Calculated properties

At the DFT-PBE level, C<sub>N</sub> (site 3 of 8) in ordered Ga<sub>0.5</sub>Al<sub>0.5</sub>N (space group Pm) (with 6.25% carbon) shows a unit cell dimension a of 5.485 Å, a lattice parameter b of 3.167 Å, a c-axis lattice parameter of 10.57 Å, an average distance from the dopant site to its 4 nearest neighbors of 1.971 Å and a lattice volume change on a per-atom basis of 0.705 %.